- hydroxylated α-cristobalite SiO2(101) (4.9 OH/nm², single silanols), etch step (*O)SiCl3 + HF(g) → *OH + SiCl3F(g) (HF breaking the last Si-O back bond; once the site has reacted with 2 HCl), 1.63 nm² cell: HSE06-D3(BJ)//r2SCAN+rVV10 (remark: r2SCAN+rVV10 missed its lab check on barriers) activation barrier (from the adsorbed state) 1.71 eV, transition-state energy (relative to the separated reactants) 1.11 eV, reverse barrier (from the adsorbed products) 1.33 eV